DFT results

[PET-OMat-S (machine-learned potential)] AlB2-type ZrB₂, [112̄0] axis strained uniaxially by +3.6% (remark: without LO-TO splitting): highest zone-center phonon frequency = 727 cm⁻¹
[PBE] CuPt-ordered In₀.₅Ga₀.₅Sb [No. 160], (0001) biaxial strain, ε = -0.8% (remark: without LO-TO splitting): highest zone-center phonon frequency = 201 cm⁻¹
[PBEsol] Ti₂La₂O₇ [No. 36] (remark: without LO-TO splitting): highest zone-center phonon frequency = 799 cm⁻¹
[SevenNet-0 (machine-learned potential)] ordered Y₃Sc₀.₅In₀.₅N₄ [No. 12] (remark: without LO-TO splitting): highest zone-center phonon frequency = 546 cm⁻¹
[PET-OMat-S (machine-learned potential)] VTiC [No. 156] (remark: without LO-TO splitting): highest zone-center phonon frequency = 626 cm⁻¹
[CHGNet 0.3.0+D3(BJ) (machine-learned potential)] TaLi₂PO₆ [No. 146] (remark: without LO-TO splitting): highest zone-center phonon frequency = 815 cm⁻¹
[LDA] Ag₂Li [No. 10] (remark: without LO-TO splitting): highest zone-center phonon frequency = 380 cm⁻¹
[r²SCAN] Ge3Si5 [Amm2], +4.5% biaxial strain in the (001) plane, other dimensions held (remark: without LO-TO splitting): highest zone-center phonon frequency = 436 cm⁻¹